Calculated properties

formula & space group & case & functional & remark & result \\
\hline
adsorbed CCHNCC on Ni(111) & - & - & rev-vdW-DF2 & this method missed its lab check & formation energy (against CH4(g), NH3(g) and H2(g)) 6.34 eV \\
F interstitial in amorphous InGaZnO$_4$ (cooling rate 3 K/ps) & - & fluoride site at q = -1, F–Ga bond lengths 2.00 and 2.05 Å, Fermi level at the CBM, referenced to ½F$_2$ & DD-PBE0 & a learned potential made the glass; not checked against measurements; one site in one model & formation energy (charge -1) -3.29 eV \\
N vacancy near the SiO$_2$/Si$_3$N$_4$ interface & - & depth 3.1 Å in a-Si$_3$N$_4$ from interface 1, site with 3 Si bonds, Fermi level at the a-Si$_3$N$_4$ valence-band maximum, referenced to N$_2$ molecules & DFT-HSE06 & one site in one model; not checked against measurements & formation energy (charge +3) 1.23 eV; formation energy (charge +2) 1.79 eV; formation energy (charge +1) 2.01 eV; formation energy (charge 0) 3.90 eV; formation energy (charge -1) 6.53 eV \\
PO adsorbed on Si-terminated IrSi(011) (axes b < a < c) & - & - & rev-vdW-DF2 & this method missed its lab check & formation energy (against H2O(g), PH3(g) and H2(g)) -1.91 eV \\
C2(ads) on RuAl(100) with Al termination & - & - & rev-vdW-DF2 & this method missed its lab check & formation energy (against CH4(g) and H2(g)) 3.93 eV \\
adsorbed CH$_3$CH(CH$_3$)NC(CH$_3$)O on Co(0001) & - & - & optB88-vdW//rev-vdW-DF2 & the same calculation in rev-vdW-DF2 missed its lab check & formation energy (against CH4(g), H2O(g), NH3(g) and H2(g)) 3.07 eV \\
NiAl & No. 221 & neutral Ni vacancy (VNi), rich limits from the elemental reference phases or the onset of spontaneous vacancy formation, neglecting secondary compound phases & DFT-r2SCAN & not checked against measurements & formation energy (Ni-rich) 1.06 eV; formation energy (Al-rich) 0.00 eV \\
one added water molecule (whole or as two hydroxyls) in amorphous In-Zn oxide (In:Zn = 5:1) & - & mean over sites beside voids, Fermi level at the conduction band minimum, against water vapour & HSE06 (relaxed in HSE06) & a learned potential made the glass; not checked against measurements, and a related check on crystals missed; without dispersion & formation energy (charge 0, as two hydroxyls) -1.17 eV; formation energy (charge 0, as a whole molecule) -0.45 eV \\
adsorbed Rh(CH$_2$CHCH$_2$)(CO) on Rh(111) & - & - & r2SCAN+rVV10//rev-vdW-DF2 & the same calculation in rev-vdW-DF2 missed its lab check; the slab's lower magnetic state isn't used & formation energy (against Rh(s), CH4(g), H2O(g) and H2(g)) 3.96 eV \\
Hf(NH$_3$) on Hf/N-terminated HfN(100) & - & - & RPBE//rev-vdW-DF2 & the same calculation in rev-vdW-DF2 missed its lab check; the program warned about an electronic state & formation energy (against Hf(s) and NH3(g)) 1.60 eV \\
Si(CH$_3$)$_2$(N(C(CH$_3$)(NCH$_3$))(CH$_3$)) adsorbed on the (0001) surface of ruthenium & - & - & r2SCAN+rVV10//rev-vdW-DF2 & the same calculation in rev-vdW-DF2 missed its lab check & formation energy (against CH4(g), NH3(g), SiH4(g) and H2(g)) 1.88 eV \\
an N vacancy near the interface of Si3N4 on Si(001) & - & 2.4 Å into the amorphous Si3N4 from interface 1, at a site bonded to 3 Si, Fermi level at the VBM of Si, against N2 molecules & HISS & one site in one model; not checked against measurements & formation energy (charge 0) 4.79 eV; formation energy (charge -1) 5.27 eV \\
fluorine incorporated in place of oxygen in an amorphous oxide of In, Ga and Zn in the atomic ratio 5:1:6 & - & originally fourfold-coordinated O site, 1.99 Å to Zn, 2.05 Å to In, 2.12 Å to Zn, 2.31 Å to In, Fermi level at the bottom of the conduction band, ½F$_2$ and ½O$_2$ as references & DFT-r2SCAN & a learned potential made the glass; not checked against measurements; one site in one model & formation energy (charge +1) -1.63 eV \\
CH3C(O)CHC(CH2)O adsorbed on Si-terminated PtSi(011) (axes b < a < c) & - & - & rev-vdW-DF2 & this method missed its lab check & formation energy (against CH4(g), H2O(g) and H2(g)) 3.40 eV \\
W & No. 229 & single vacancy (VW), in a larger periodic cell containing 250 sites & DFT-r2SCAN & this method missed its lab check on diffusion in compounds, but not in pure metals & formation energy 3.58 eV \\
SiI$_3$ adsorbed on the Si-terminated HfSi(210) surface (b < c < a) & - & - & r2SCAN+rVV10//rev-vdW-DF2 & the same calculation in rev-vdW-DF2 missed its lab check; an adsorbate has partly split; some starts fell apart, so it may be short-lived & formation energy (against HI(g), SiH4(g) and H2(g)) -4.63 eV \\